Simulation summary

compound  case  method  remark  result
a Si vacancy near the interface of SiO2 on Si0.75Ge0.25(110) strained to Si  4.5 Å into the Si0.75Ge0.25 from interface 2, at a site bonded to 1 Ge + 3 Si  HSE06  one site in one model; this method missed its lab check  isotropic Si-29 hyperfine coupling of the atom with the most spin (charge state -1) -389.1 MHz
TiO2/GeO2 superlattice (rutile phase, (101) stacking)  1 and 1 cation planes in turn, stress-free, space group P21/c  r2SCAN+rVV10  not checked against measurements  share of O in the valence band edge 0.99; share of Ti in the conduction band edge 0.83; share of Ge in the conduction band edge 0.09; share of O in the conduction band edge 0.08